[r2SCAN+rVV10] monoclinic AlGaNAs (space group Pm) (remark: doubtful: it includes the strain energy of another functional's geometry): E − E(Cm order, 67% unlike pairs) = -33.13 meV per atom